DFT results

At the LAK on r²SCAN geometries level, a Ga atom (neighbours O at 1.84, 1.85, 1.86 and 1.88 Å; nearest metal Zn at 3.12 Å; 4.6 Å from the defect) at an O vacancy (charge +1; the missing O was bonded to 1 In and 3 Zn; nearest metals Zn at 1.9 Å, Zn at 2.0 Å, In at 2.2 Å, Zn at 2.4 Å and Ga at 3.4 Å) in amorphous-phase InGaZnO₄ (remark: a learned potential made the glass; it may ionize in a larger cell; this form is never the stable one in HSE06) shows a net s spin on the atom (in its PAW sphere) of 0.006 electrons, a net p spin on the atom (in its PAW sphere) of 0.003 electrons and a net d spin on the atom (in its PAW sphere) of 0.000 electrons.